First-principles data

brownmillerite Ca2Co2O5 (Ima2, #46) by v2-sregTM (remark: not the ground state) → total magnetic moment per atom 0.67 μB/atom
rhombohedral Ir2Cu2Ni (R-3m, #166), lattice fixed to that of Ir2Cu2Pd by hybrid DFT (HSE06) → total magnetic moment per atom 0.15 μB/atom